Calculated properties

Task: estimate the HSE result for In-site Mg complexed with a F interstitial defect in cubic In₂O₃ (charge -1, spin 1/2, on the In site with 6 O at a mean 2.18 Å, about C1 symmetry, nucleus: In with 6 O at 2.13 to 2.26 Å, 2.26 Å from the atom with the most spin) (remark: a lower, rearranged state exists).
Answer: quadrupolar coupling constant CQ of ¹¹⁵In 99.2 MHz, EFG asymmetry parameter η 0.49, atomic spin population (Voronoi partitioning) -0.004 electrons, site-projected net spin of s character (PAW sphere) -0.003 electrons and p contribution to the site's PAW-sphere spin magnetisation -0.004 electrons